At the r2SCAN level, Te_{Si}–Ge_{Si} in Si (charge state 0) (remark: such values missed their lab check; one k-point can split like atoms by about 0.3 eV; the frozen core may make Si's shifts 10 to 20% too large) shows an initial-state chemical shift of the Si 2p binding energy with respect to the defect-free host, averaged over 3 atoms located 4.7 Å from the center of the defect of 0.03 eV.